Simulation summary

Formula & Case & Functional & Remark & 70 eV total electron ionisation (EI) cross-section [Å²] & 100 eV total electron ionisation (EI) cross-section [Å²] & 200 eV total electron ionisation (EI) cross-section [Å²] & 500 eV total electron ionisation (EI) cross-section [Å²] & 1000 eV total electron ionisation (EI) cross-section [Å²] \\
\hline
gaseous RuBr2(CO)4 & name: dibromotetracarbonylruthenium & binary-encounter-Bethe (BEB) theory on G0W0 levels//ωB97X-D3(BJ) & not checked against measurements & 25.7 & 25.2 & 20.3 & 12.2 & 7.46 \\
gaseous SiMe3(NHMe) & name: trimethyl(methylamino)silane & binary-encounter-Bethe (BEB) theory on G0W0 levels//ωB97X-D3(BJ) & not checked against measurements & 18.9 & 18.2 & 14.2 & 8.18 & 4.92 \\
gaseous MoCl & name: molybdenum monochloride & binary-encounter-Bethe (BEB) theory on G0W0 levels//ωB97X-D3(BJ) & not checked against measurements & 10.6 & 9.98 & 7.65 & 4.39 & 2.63 \\
gaseous Sn(acac)2 & name: bis(acetylacetonato)tin & binary-encounter-Bethe (BEB) theory on G0W0 levels//ωB97X-D3(BJ) & not checked against measurements & 35.9 & 35.2 & 28.3 & 16.8 & 10.2 \\
gaseous Zr(NMe2)3(OSiH3) & name: tris(dimethylamido)(siloxo)zirconium & binary-encounter-Bethe (BEB) theory on G0W0 levels//ωB97X-D3(BJ) & not checked against measurements & 37.2 & 36.1 & 28.6 & 16.7 & 10.1 \\
gaseous ZnMe(nPr) & name: methyl(propyl)zinc & binary-encounter-Bethe (BEB) theory on G0W0 levels//ωB97X-D3(BJ) & not checked against measurements & 15.4 & 15.1 & 12.4 & 7.61 & 4.75 \\
gaseous NbO(NH2)3 & name: triamidooxoniobium & binary-encounter-Bethe (BEB) theory on G0W0 levels//ωB97X-D3(BJ) & not checked against measurements; a structure keeps a stray imaginary mode & 15.2 & 15.0 & 12.2 & 7.33 & 4.48 \\
gaseous Co(CO)(NO)(PF3) & name: carbonyl(nitrosyl)(trifluorophosphine)cobalt & binary-encounter-Bethe (BEB) theory on G0W0 levels//ωB97X-D3(BJ) & not checked against measurements; spin-contaminated & 15.3 & 16.1 & 14.6 & 9.67 & 6.18 \\
gaseous Ni(CO)2(PF3) & name: dicarbonyl(trifluorophosphine)nickel & binary-encounter-Bethe (BEB) theory on G0W0 levels//ωB97X-D3(BJ) & not checked against measurements & 15.1 & 16.0 & 14.6 & 9.80 & 6.30 \\
gaseous SiH2(CF3) & name: dihydrido(trifluoromethyl)silicon & binary-encounter-Bethe (BEB) theory on G0W0 levels//ωB97X-D3(BJ) & not checked against measurements & 8.56 & 8.76 & 7.54 & 4.76 & 2.98 \\
gaseous Te(OiPr)2 & name: diisopropoxotellurium & binary-encounter-Bethe (BEB) theory on Hartree-Fock orbitals with an ωB97M-V threshold & not checked against measurements & 23.0 & 22.5 & 17.9 & 10.6 & 6.42 \\
gaseous VCl3(OSiMe3) & name: trichloro(trimethylsiloxo)vanadium & binary-encounter-Bethe (BEB) theory on G0W0 levels//ωB97X-D3(BJ) & not checked against measurements & 27.5 & 26.7 & 21.2 & 12.4 & 7.49 \\
gaseous SbH2(OSiMe3) & name: dihydrido(trimethylsiloxo)antimony & binary-encounter-Bethe (BEB) theory on Hartree-Fock orbitals with an ωB97M-V threshold & not checked against measurements & 17.9 & 17.2 & 13.4 & 7.74 & 4.66 \\
gaseous SiCl(NMe2)3 & name: chlorotris(dimethylamino)silane & binary-encounter-Bethe (BEB) theory on G0W0 levels//ωB97X-D3(BJ) & not checked against measurements & 32.3 & 31.3 & 24.6 & 14.3 & 8.61 \\